HSE run on Ca8Mn8GeSi7O32 [Cm] finished: formation energy per atom = -2.7 eV atom⁻¹
GGA-PBEsol run on Tb2Ir2Hg [C2/c] finished: formation energy per atom = -0.7 eV atom⁻¹